Simulation summary

SevenNet-l3i5 (machine-learned potential) run on B20 chromium monogermanide, -0.75% uniaxial strain along [111] finished: ΔE vs. the undeformed cell = 0.435 meV atom⁻¹, stress along the uniaxial loading direction (positive for tension) = -1.352 GPa
PET-OMat-S (machine-learned potential) run on Co2Ge (dicobalt germanide) (space group Pnma), +0.8% uniaxial strain along [010] finished: ΔE vs. the undeformed cell = 0.522 meV atom⁻¹, stress along the uniaxial loading direction (positive for tension) = 1.793 GPa
PET-OMAD-S (machine-learned potential) run on cubic antiperovskite Ca3GeO, +1% biaxial strain in the (001) plane finished: ΔE vs. the undeformed cell = 1.748 meV atom⁻¹, average in-plane normal stress (+ tensile, − compressive) = 1.356 GPa
DFT-PBEsol run on Cu2CdGeTe4 (space group I-42m), -1% uniaxial strain along [001] finished: ΔE vs. the undeformed cell = 0.318 meV atom⁻¹, stress along the uniaxial loading direction (positive for tension) = -0.337 GPa